Within DFT-r2SCAN, Cl in place of Si at the CoSi(001) (B20) / TiN(111) (N-terminated) coincidence interface (solute substitution for Si at a distance of 0.8 Å from the interface plane, one solute per 1.15 nm², 6:15 surface-cell coincidence, 0° rotation, strain on TiN 1.5% and -2.4%) (remark: not checked against measurements; an idealized interface, with no sites tried inside the TiN; the host has moments that may be an artifact; the interface was relaxed in a higher electronic state) is found to have an E_seg vs. substitutional solute in bulk CoSi (E_seg < 0: segregation favored) of -2.49 eV.
S substituting for Si at the coincidence interface of B20 CoSi(001) with two sheets of graphene (substituting on the most open Si site, one solute atom per 0.77 nm², matched at 4:15 surface cells, rotated by 15°, graphene strained by 0.8% and -3%) was studied in r²SCAN+rVV10 (remark: not checked against measurements; an idealized interface, with no sites tried inside the graphene; may not be fully relaxed; the host has moments that may be an artifact; the interface was relaxed in a higher electronic state), where its E_seg vs. substitutional solute in bulk CoSi (E_seg < 0: segregation favored) equals -2.37 eV.
Cl-for-Co substitution at the B20 CoSi(001)//O-terminated α-quartz SiO2(0001) coincidence interface (substitutional at the most loosely packed Co site, 1.54 nm² per solute, 8:7 supercell matching, rotation 0°, in-plane strain in SiO2 of 2.9% and 1.8%) was studied in DFT-r2SCAN (remark: not checked against measurements; an idealized interface, with no sites tried inside the SiO2; the partner has distorted; the host has moments that may be an artifact; the interface was relaxed in a higher electronic state; the solute relaxes over 1 Å off that site), where its E_seg vs. substitutional solute in bulk CoSi (E_seg < 0: segregation favored) equals -7.27 eV.